Simulation summary

We ran transition-state theory on optB88-vdW//r2SCAN+rVV10 on the reaction Ir(MeCp)(chd) → C12H14Ir* + H* (by C-H scission; Ir(MeCp)(chd) = (1,3-cyclohexadiene)(methylcyclopentadienyl)iridium) at a full inhibitor layer of aniline (bound by aniline → C6H6N* + ½ H2; 5.4 per nm²) on bare Cu(111) (1.48 nm² cell, gas at 10 Pa) (remark: not checked against measurements; a surface atom is drawn up, over an unknown barrier; from a constrained structure, not a true saddle; the final products' energy is unknown; with estimated vibrations) and found that its common logarithm of the net per-site reaction rate in s⁻¹ at 150 °C, competition from other reactions ignored is -25.4, its common logarithm of the net per-site reaction rate in s⁻¹ at 250 °C, competition from other reactions ignored is -20.8 and its common logarithm of the net per-site reaction rate in s⁻¹ at 350 °C, competition from other reactions ignored is -17.6.
We ran transition-state theory on HSE06-D3(BJ)//r2SCAN+rVV10 on the reaction [C6H6N]* + MoCl5 → Cl* + [C6H6N]MoCl4 at a full inhibitor layer of aniline (bound by aniline + OH* → C6H6N* + H2O; 4.6 per nm²) on hydroxylated monoclinic HfO2(-111), with 2.3 terminal OH and 2.3 bridging OH per nm² (1.31 nm² cell, gas at 10 Pa) (remark: not checked against measurements; a higher saddle may lie on the way; an unconfirmed saddle; with estimated vibrations) and found that its common logarithm of the net per-site reaction rate in s⁻¹ at 250 °C, competition from other reactions ignored is -20.6, its common logarithm of the net per-site reaction rate in s⁻¹ at 400 °C, competition from other reactions ignored is -16.2 and its common logarithm of the net per-site reaction rate in s⁻¹ at 550 °C, competition from other reactions ignored is -13.3.
When the reaction [C4H4N]* + MoO2Cl2 → Cl* + [C4H4N]MoO2Cl* at a full inhibitor layer of pyrrole (bound by pyrrole → C4H4N* + ½ H2; 3.9 per nm²), less one molecule per cell, on clean TiN (100) facet (1.78 nm² cell, gas at 10 Pa) is calculated with transition-state theory on r2SCAN+rVV10 (remark: not checked against measurements; from a constrained structure, not a true saddle; in the adsorbed product the ligand only bridges to the surface; no saddle was found; the product can fall back, so it assumes a further step that takes 1 s; with estimated vibrations), the common logarithm of the net per-site reaction rate in s⁻¹ at 250 °C, competition from other reactions ignored is 0.5, the common logarithm of the net per-site reaction rate in s⁻¹ at 400 °C, competition from other reactions ignored is 0.4 and the common logarithm of the net per-site reaction rate in s⁻¹ at 550 °C, competition from other reactions ignored is 0.3.
When the reaction O-H* + Mn(iPr-amd)2 → O-Mn(iPr-amd)* + HiPr-amd (Mn(iPr-amd)2 = bis(N,N'-diisopropylacetamidinato)manganese) at a full inhibitor layer of (dimethylamino)trimethylsilane (bound by SiMe3(NMe2) + H* → SiC3H9* + C2H7N; 2.8 per nm²), less one molecule per cell, on amorphous SiO2 with 4.1 OH per nm² (1.45 nm² cell, gas at 10 Pa) is calculated with transition-state theory on HSE06-D3(BJ)//r2SCAN+rVV10 (remark: not checked against measurements; crowded by its periodic images; one patch of a glass that a learned potential made; the slab has a lower form; with estimated vibrations), the common logarithm of the net per-site reaction rate in s⁻¹ at 150 °C, competition from other reactions ignored is -3.0, the common logarithm of the net per-site reaction rate in s⁻¹ at 250 °C, competition from other reactions ignored is -3.5 and the common logarithm of the net per-site reaction rate in s⁻¹ at 350 °C, competition from other reactions ignored is -3.9.
We ran transition-state theory on HSE06-D3(BJ)//r2SCAN+rVV10 on the reaction Mo(NtBu)2(NMe2)* + H2 → MoH(NtBu)(NHtBu)(NMe2)* on wurtzite CoO(0001) with 5.7 bridging OH per nm² (a model of cobalt's native oxide), carrying the product of O-H* + Mo(NtBu)2(NMe2)2 → O-Mo(NtBu)2(NMe2)* + HNMe2 (1.40 nm² cell, gas at 10 Pa) (remark: not checked against measurements; the product can fall back, so it assumes a further step that takes 1 s; the reference surface relaxed to a lower form) and found that its common logarithm of the net per-site reaction rate in s⁻¹ at 150 °C, competition from other reactions ignored is -10.8, its common logarithm of the net per-site reaction rate in s⁻¹ at 250 °C, competition from other reactions ignored is -10.2, its common logarithm of the net per-site reaction rate in s⁻¹ at 350 °C, competition from other reactions ignored is -10.3 and its common logarithm of the net per-site reaction rate in s⁻¹ at 450 °C, competition from other reactions ignored is -10.4.
We ran transition-state theory on rev-vdW-DF2//r2SCAN+rVV10 on the reaction HfCl4 → HfCl3* + Cl* at a full inhibitor layer of acetone (bound by acetone → C3H5O* + ½ H2; 4.7 per nm²), less one molecule per cell, on bare W(110) (1.48 nm² cell, gas at 10 Pa) (remark: not checked against measurements; a lower path may exist; from a constrained structure, not a true saddle; no saddle was found; the product can fall back, so it assumes a further step that takes 1 s; with estimated vibrations) and found that its common logarithm of the net per-site reaction rate in s⁻¹ at 150 °C, competition from other reactions ignored is -8.0, its common logarithm of the net per-site reaction rate in s⁻¹ at 250 °C, competition from other reactions ignored is -9.2 and its common logarithm of the net per-site reaction rate in s⁻¹ at 350 °C, competition from other reactions ignored is -9.9.
We ran transition-state theory on optB88-vdW//r2SCAN+rVV10 on the reaction O-H* + MoCl5 → O-MoCl4* + HCl at a full inhibitor layer of trimethoxy(propyl)silane (bound by Si(nPr)(OMe)3 + H* → SiC5H13O2* + CH4O; 1.6 per nm²), less one molecule per cell, on amorphous Ta2O5 with 4.7 OH/nm² (1.27 nm² cell, gas at 10 Pa) (remark: not checked against measurements; one patch of a glass that a learned potential made; the slab has a lower form; with estimated vibrations) and found that its common logarithm of the net per-site reaction rate in s⁻¹ at 250 °C, competition from other reactions ignored is 4.1, its common logarithm of the net per-site reaction rate in s⁻¹ at 400 °C, competition from other reactions ignored is 4.1 and its common logarithm of the net per-site reaction rate in s⁻¹ at 550 °C, competition from other reactions ignored is 4.0.
We ran transition-state theory on optB88-vdW//r2SCAN+rVV10 on the reaction Ru(tmm)(CO)3 → C7H5O3Ru* + H* (by C-H scission; Ru(tmm)(CO)3 = tricarbonyl(trimethylenemethane)ruthenium) at a full inhibitor layer of FC6H4NH2 (bound by FC6H4NH2 → C6H5NF* + ½ H2; 2.5 per nm²) on clean (0001) surface of ruthenium (1.57 nm² cell, gas at 10 Pa) (remark: not checked against measurements; assumes that the H is carried off; from a constrained structure, not a true saddle; the top may be a constrained point on the way into the layer; with estimated vibrations) and found that its common logarithm of the net per-site reaction rate in s⁻¹ at 150 °C, competition from other reactions ignored is -12.4, its common logarithm of the net per-site reaction rate in s⁻¹ at 250 °C, competition from other reactions ignored is -10.3 and its common logarithm of the net per-site reaction rate in s⁻¹ at 350 °C, competition from other reactions ignored is -8.8.